Simulation summary

We ran r2SCAN+rVV10 on a full inhibitor layer of isopropanol (bound by iPrOH → C3H7O* + ½ H2) on bare Cu(111) (1.48 nm² cell, 3.4 molecules per nm²) and found that its mean interatomic distance of the O-Cu bonds to the surface is 2.02 Å, its Bader charge of the largest adsorbed moiety of a molecule, averaged over the molecules is -0.61 e and its inhibitor-induced change in the dipole moment of the cell, relative to the uninhibited surface, positive if its positive end points away from the surface is 1.32 e Å.